Computed values

| Crystal | Symmetry | Theory | Result |
|---|---|---|---|
| LiCa2AsO | Ima2 | r²SCAN | crystal density 3.24 g/cm³; decomposition energy (negative if stable) 136 meV atom⁻¹; E_coh 4.18 eV per atom |
| BaGe3 | Pm-3m | GGA-PBEsol | crystal density 6.29 g/cm³; DOS(E_F) 0.21 per eV per atom |
| cerium thorium oxide Ce₂ThO₆ | Immm, orthorhombic | r²SCAN | crystal density 8.12 g/cm³; decomposition energy (negative if stable) 7 meV atom⁻¹; E_coh 7.31 eV per atom |
| silver bromide AgBr₂ | C2/m, monoclinic | LDA | crystal density 5.85 g/cm³; DOS(E_F) 0.53 per eV per atom |